Calculated properties

α-cristobalite SiO2(101) with a single-silanol density of 4.9 nm⁻², band of the symmetric C-H stretch of CH3 bonded to O (3 modes per cell) at the reacting site after the step O-H* + Hf(OMe)4 → O-Hf(OMe)3* + MeOH, cell area 1.6 nm²; r2SCAN+rVV10 (remark: such values missed their lab check in r2SCAN+rVV10; the product may have lower forms); lowest harmonic frequency in the band: 2981 cm⁻¹; maximum harmonic wavenumber among the band's modes: 2986 cm⁻¹